Simulation summary

1. hexagonal gallium(III) nitride, antisite gallium on the nitrogen sublattice, charge -1, spin 1/2, about Cs symmetry, nucleus: Ga with 3 N at 1.94 to 1.99 Å and 1 Ga at 2.22 Å, 2.22 Å from the atom with the most spin, mean of 2 alike: HSE06 hybrid DFT (remark: the isotropic part lacks core polarization) ⁶⁹Ga principal hyperfine coupling constant (smallest in magnitude) 193 MHz, intermediate-magnitude principal value of the ⁶⁹Ga hyperfine tensor 196 MHz, largest-magnitude principal value of the ⁶⁹Ga hyperfine tensor 264 MHz
2. Ru(0001), with a quarter layer of O in hcp hollows (2×2), N atom (in C6H18N3Sn; bonded to 2 C and Sn; N-C 1.41 to 1.45 Å, N-Sn 2.12 Å) of reacted Sn(NMe2)4 (split into C6H18N3Sn (on Ru) and C2H6N (on Ru)), coverage 0.99 per nm²: r²SCAN+rVV10 (remark: other products may be lower) height above the topmost non-hydrogen atom of the adsorbate-free surface 2.2 angstrom
3. missing O atom with H added, near the boundary of amorphous HfO2 on amorphous In3GaZn2O8, 0.8 Å into the amorphous HfO2 from interface 1: r2SCAN meta-GGA (remark: one site in one model; the defect moves or rebonds away from this site; a lower structure may be missing; the passivant doesn't stay bonded at the defect; not checked against measurements) binding energy (positive if bound) relative to interstitial H 5.6 Å into the amorphous HfO2, Fermi level at the VBM of amorphous In3GaZn2O8 -0.18 eV, energy to release H to an interstitial site 5.6 Å into amorphous HfO2, Fermi level at mid-gap of amorphous In3GaZn2O8 -0.18 eV, binding energy of H relative to interstitial H at 5.6 Å into the amorphous HfO2, positive for bound, EF at the a-In3GaZn2O8 CBM -0.18 eV
4. reaction Ti(N(CH3)2)2Cl2* + Al(N(CH3)2)2* → Al(N(CH3)2)2Cl* + Ti(N(CH3)2)2Cl* on Al-terminated Al3Ti(110): RPBE//rev-vdW-DF2 activation energy relative to the separately adsorbed reactants 1.09 eV
5. amorphous In-Zn oxide (In:Zn = 1:1), In atom (bonded to 6 O; 3.43 Å from the defect) at an O vacancy (charge +2; the missing O was bonded to 3 In; nearest metals In at 1.9 Å, In at 2.1 Å, In at 2.6 Å, Zn at 2.9 Å and Zn at 3.3 Å): r2SCAN meta-GGA (remark: not checked against measurements; a learned potential made the glass; without the cell's charged background, about 0.2 eV higher per unit of positive charge; with the core hole its sign may differ) In 1s binding energy shift without final-state effects, relative to the In average in the defect-free film 0.01 eV, In 1s binding energy shift without final-state effects, relative to the same atom in the absence of the defect 0.28 eV
6. breaking of the Si-N bond by OH⁻(aq) in SiN_x modeled as the cluster Si(NHSiH3)2(OH)-NHSiH3, 3 further explicit waters, etchant at 1 mol/L, associative path: ωB97M-V/C-PCM//B3LYP-D4 (remark: this method missed its lab check; the change with temperature is unreliable; ωB97M-V's Si-N barriers are far below those from measured etch rates) decadic logarithm of the Eyring–Polanyi rate per bond in s⁻¹ at 80 °C with etchant at 1 mol dm⁻³ 3.6
7. MeNH2 adsorbed on TiN(111), with a full layer of NH in the places of the next N, coverage 1.08 per nm², intact: r²SCAN+rVV10 (remark: an idealized termination) nearest nonbonded approach of adsorbate H to surface H 1.98 angstrom, largest-magnitude change in C-H bond length on adsorption (signed) 0.011 angstrom, largest-magnitude change in N-H bond length on adsorption (signed) 0.004 angstrom, largest-magnitude change in C-N bond length on adsorption (signed) -0.001 angstrom
8. gas-phase dissociative electron attachment e⁻ + PCl2(NEtMe) → PCl(NEtMe) + Cl⁻: B2GP-PLYP-D3(BJ)//ωB97X-D3(BJ) (remark: not checked against measurements) Eth (thermochemical, 0 K) -0.08 eV
9. second intermediate in the aqueous cleavage of the Si-O bond of Si(CH(CH3)2)(OH)2-OSiH3 (a cluster model of a low-k film or a silane's monolayer) by HF with H3O⁺, 3 further explicit waters, etchant at 1 mol/L, its parts already together, associative path; at this point: adduct: ωB97M-V/SMD//B3LYP-D4 Wiberg index of the scissile Si–O bond to the leaving group 0.32, net atomic charge of the silicon centre from intrinsic atomic orbitals 1.83 e, IAO charge on the leaving O -0.84 e, Si-F Wiberg bond order (new bond) 0.54
10. amorphous Al2O3 with a surface OH density of 7.2 nm⁻², surface O atom (bonded to Cl of the adsorbate; accepting an H bond from O; 0.3 Å below the adsorbate-free surface's top heavy atom) beside reacted ClF3 (split into ClFO (with O from the slab, with no bond to the surface) and 2 × F (on Al)), coverage 0.90 per nm²: HSE06 ΔSCF on r²SCAN+rVV10 geometries (remark: its lab check passed, but had no case like this; one small patch, and a learned potential made the glass; the surface is metastable, as it has a lower form; other products may be lower; less sure, as electrons probably drifted into a level that the hole pulls down) O 1s core ionization energy (relative to the vacuum level of the surface with no adsorbate, calibrated using one experimental peak) 538.30 eV, O 1s core-level shift with respect to the substrate line 2.31 eV
11. AlN(10-10) with each surface Al terminated by one F and each surface N by one H, etch step *AlF + HF(g) → *AlF-F + H (on 1 N) (HF splitting its H-F bond), 0.93 nm² cell: r²SCAN+rVV10 (remark: charges from the smooth valence density) overall Bader (AIM) charge on the atoms of gas-phase origin with the products adsorbed on the surface -0.49 e
12. amorphous multicomponent oxide with In, Ga and Zn cations in a mole ratio of 3:2:1, O atom (of a hydroxyl; neighbours Ga at 1.89 Å (which has 3 O), In at 2.13 Å (6 O); H at 1.008 Å; 1.01 Å from the defect) at an O vacancy holding two H (charge +2; as one H on metal and a hydroxyl; the missing O was bonded to 2 In, 1 Ga and 1 Zn; nearest metals Ga at 1.9 Å, Zn at 2.4 Å, In at 2.7 Å, In at 3.0 Å and In at 3.7 Å): r²SCAN ΔSCF (remark: a learned potential made the glass; without the cell's charged background, about 0.2 eV higher per unit of positive charge) O 1s chemical shift in binding energy, referenced to the average of all O sites in the defect-free film 1.57 eV
13. non-crystalline Si3N4 with 4.3 surface NH2 and 4.3 surface NH per square nanometer, reaction N-H* + HfCl4 → N-HfCl3* + HCl at a full inhibitor layer of 1,2-ethanedithiol (bound by ethanedithiol + NH2* → C2H5S2* + NH3; 3.4 per nm²), less one molecule per cell,, 1.16 nm² cell, gas at 10 Pa: transition-state theory on HSE06-D3(BJ)//r²SCAN+rVV10 (remark: not checked against measurements; a lower path may exist; an unconfirmed saddle; its edge-sharing tetrahedra may be unusually reactive; one patch of a glass that a learned potential made; the reference layer relaxed to a lower form; the slab has a lower form; with estimated vibrations) log10 of the rate constant from the adsorbed state in s⁻¹ at 250 °C -4.1
14. rutile SnO2 (space group P42/mnm), Si on O's site: HSE06 hybrid DFT (remark: an unsure finite-size correction; the host's gap may be too narrow) transition level ε(+6/+4) measured from the VBM 1.51 eV, transition level ε(+6/+4) measured down from the CBM 1.35 eV
15. a-InGaZnO4 obtained at a quenching rate of 3 K ps⁻¹, Ga atom (bonded to 4 O; 3.58 Å from the defect) at interstitial H (charge -1; as H on metal; nearest metals In at 1.9 Å, Zn at 1.9 Å, Zn at 2.5 Å, In at 3.2 Å and In at 3.3 Å): r2SCAN meta-GGA (remark: not checked against measurements; a learned potential made the glass; usually not the lowest form at this charge; includes a lasting rearrangement of the glass; without the cell's charged background, about 0.2 eV higher per unit of positive charge; with the core hole its sign may differ) Ga 1s binding energy shift without final-state effects, relative to the Ga average in the defect-free film -0.35 eV, Ga 1s binding energy shift without final-state effects, relative to the same atom in the absence of the defect 0.05 eV
16. reaction GaH(NH2)(g) + e⁻ → GaH⁻(g) + NH2(g): CCSD(T)//ωB97X-D3(BJ) (remark: not checked against measurements) Eth (thermochemical, 0 K) 2.05 eV
17. isolated N⁰–Re⁰ atom pair, lowest electronic state found, relative to the separate atoms: scalar-relativistic MP2 (remark: not checked against measurements) interaction potential at an internuclear distance of 0.2 Å 8251.4 eV, interaction potential at an internuclear distance of 0.25 Å 5048.7 eV, interaction potential at an internuclear distance of 0.3 Å 3286.9 eV, interaction potential at an internuclear distance of 0.35 Å 2201.8 eV, interaction potential at an internuclear distance of 0.4 Å 1515.1 eV, interaction potential at an internuclear distance of 0.45 Å 1073.5 eV
18. gallium(III) arsenide (space group F-43m), As PKA, bonded to 4 Ga, 144-atom cell at 0 K, kicked along [0.17 -1 0.01], 48° from pointing at a bonded neighbour, on a line that passes 1.6 Å from the Ga atom 4.4 Å ahead, one trajectory after a recoil of 15.7 eV: PBEsol on r²SCAN geometries (remark: not checked against measurements) stored energy of the relaxed damage 6.49 eV
19. bare NiAl(110), etch step HBr(g) → Br (on 1 Al and 2 Ni) + H (on 1 Al and 1 Ni) (HBr breaking its H-Br bond), 0.92 nm² cell: r²SCAN+rVV10 zero-point energy contribution to the activation energy from the adsorbed state -0.04 eV, zero-point vibrational energy correction to the TS energy, with separated reactants as the zero of energy -0.05 eV, ΔZPE_ads (before reaction) -0.01 eV, zero-point vibrational energy correction to the reaction energy, separated reactants to product 0.02 eV
20. θ-copper dialuminide, r2SCAN structure: HSE06 hybrid DFT mean Fermi velocity vF 13.7 ×10⁵ m/s
21. amorphous HfO2 with a surface OH density of 6.7 nm⁻², F atom (bonded to C, and to Hf of the surface) of intact adsorbed hexafluoroacetylacetone (enol), coverage 0.84 per nm²: HSE06 ΔSCF on r²SCAN+rVV10 geometries (remark: its lab check passed, but had no case like this; one small patch, and a learned potential made the glass; at best metastable, as a reacted form is lower; a bond of the surface opens) F 1s core ionization energy (relative to the vacuum level of the surface with no adsorbate, calibrated using one experimental peak) 693.26 eV
22. gaseous CoH(chd)⁺, doublet, rearranged, cation of: (1,3-cyclohexadiene)hydridocobalt: PBE0-D3(BJ)//ωB97X-D3(BJ) electronic spin-state splitting E_quartet − E_doublet 0.22 eV
23. decomposition of surface-bound CCCH2O to surface-bound CH2CC and oxygen adatom on Cu(111): harmonic transition-state theory on rev-vdW-DF2 (remark: this method missed its lab check on barriers) base-10 logarithm of the forward reaction rate constant in s⁻¹ at 200 °C 5.4, base-10 logarithm of the forward reaction rate constant in s⁻¹ at 300 °C 6.8, base-10 logarithm of the forward reaction rate constant in s⁻¹ at 400 °C 7.8, log10 of the reverse rate coefficient in s⁻¹ per surface site at 300 °C, for unit coverages of the reacting species 8.2
24. amorphous multicomponent oxide with In, Ga and Zn cations in a mole ratio of 1:1:2, H atom (of a hydroxyl; nearest O at 0.971 and 2.15 Å; its O has Zn at 2.03 Å (which has 4 O), Zn at 2.17 Å (3 O), In at 2.22 Å (6 O)) at interstitial H (charge -1; as a hydroxyl; nearest metals Zn at 2.3 Å, Zn at 2.4 Å, In at 2.5 Å, Zn at 2.8 Å and Zn at 3.1 Å): HSE06 on r²SCAN geometries (remark: such values missed their lab check, which had only other elements; a learned potential made the glass; metals trap two of the electrons, and in HSE06 such forms are almost never as stable as charge +1) ²H quadrupolar coupling constant (C_Q) 0.289 MHz, EFG asymmetry parameter η 0.03